Computed values

compound  space group  theory  remark  net magnetization [μB/atom]
V3Sb4  C2/m  GGA-PBEsol  -  0.00
corundum-type gallium oxide  -  PBE0  -  0.00
Hf₂N₂S  P-3m1, No. 164  r2SCAN meta-GGA  -  0.00
Sr₄UN₄  C2/m, No. 12  r2SCAN+rVV10  -  0.00
LiNb₅O₈  P2₁/c, No. 14  r2SCAN meta-GGA  -  0.00
InGaS3  P61  HSE06 hybrid DFT  -  0.00
Cs12Pb11GaBr24Cl12  P1  r2SCAN meta-GGA  the magnetic order is undecided  0.02
CeZnSbO  P4/nmm  r2SCAN+rVV10  the magnetic order is undecided  0.25
IrCuBe₂  Fm-3m, No. 225  r2SCAN meta-GGA  -  0.00
potassium bismuth tungstate  C2/c, No. 15  r2SCAN meta-GGA  -  0.00
Sc₃Zr₂Sb₃  P6₃/mcm, No. 193  r2SCAN+rVV10  -  0.00
Li₃CuO₃  P4₂/mnm, No. 136  r2SCAN+U  -  0.00
Zr₂S₃  C2/m, No. 12  r2SCAN meta-GGA  -  0.00
ScMoO₄  C2/m, No. 12  r2SCAN0  -  0.00
TmRh₄Ge₂  Pnma, No. 62  r2SCAN meta-GGA  4f moments left out  0.00
rock-salt yttrium monoxide  -  r2SCAN meta-GGA  -  0.00
Y₄TlS₂  Cmcm, No. 63  r2SCAN meta-GGA  -  0.00
Mg₃Ir₂In₂  R-3m, No. 166  r2SCAN meta-GGA  -  0.00
Pr₂Co₁₄Al₃  R-3m, No. 166  r2SCAN meta-GGA  4f moments left out  1.14
MnCr₂Te₄  C2/m, No. 12  r2SCAN+rVV10  -  1.57
HoZrSb  I4/mmm, No. 139  r2SCAN+rVV10  4f moments left out; the magnetic order is undecided  0.06
Ba2V5O9  P4/mmm  r2SCAN meta-GGA  the magnetic order is undecided  0.00
Zr₂CuGe₄  Amm2, No. 38  r2SCAN+rVV10  -  0.00
Sr₂PdAl  R3m, No. 160  optB86b-vdW  -  0.00